{"formula": "Mg2CdZnSe4", "sg": "Cm", "case": "(010) surface, 10.4 Å film", "xc": "r2SCAN+D3(BJ)", "ionization potential [eV]": 6.25}
{"formula": "LaS₂", "sg": "Pnma", "case": "(100) surface plane, thickness t = 8.0 Å", "xc": "HISS", "ionization potential [eV]": 6.83}
{"formula": "Ca₂PN₃", "sg": "Cmce", "case": "(001) surface plane, thickness t = 16.8 Å", "xc": "r2SCAN", "ionization potential [eV]": 4.25}
{"formula": "Ca2AuBi", "sg": "Fm-3m", "case": "(110) surface, 10.6 Å film", "xc": "LDA", "ionization potential [eV]": 3.58}